DFT results

Calculations on the reaction SiH2OCH(CH2N(CH3)2)(CH3)* → dmap* + SiH2* on Ni/Si-terminated NiSi(010) (axes b < a < c) (dmap: 1-dimethylamino-2-propoxide) with rev-vdW-DF2 (remark: this method missed its lab check) yield an energy barrier for the surface reaction from the adsorbed initial state of 0.04 eV.

With HSE06, we obtain for a vacancy of O in bixbyite In2O3 (Ia-3) (charge +1, spin 1/2, about C1 symmetry, nucleus: In with 5 O at 2.08 to 2.19 Å, with the most spin) (remark: probably depends on the cell's size; the isotropic part lacks core polarization) an A(¹¹⁵In) principal value (smallest in magnitude) of 805 MHz, a ¹¹⁵In A-tensor principal component (middle in magnitude) of 806 MHz and an A(¹¹⁵In) principal value (largest in magnitude) of 857 MHz.